InGaZnO4 in P2/m, vacancy of In next to interstitial H, Ga and Zn ordered in rows, charge -2, on the In site with 6 O at 2.15 to 2.21 Å, atom: O with 1 Zn at 1.89 Å and 2 In at 2.06 Å, 2.4 Å from the defect
functional: PBEsol ΔSCF on r2SCAN geometries
remark: such values missed their lab check
core-level O 1s binding-energy shift (relative to the same site in the perfect crystal): -1.52 eV
core-level O 1s binding-energy shift (relative to the mean over O's sites in the perfect crystal): -1.76 eV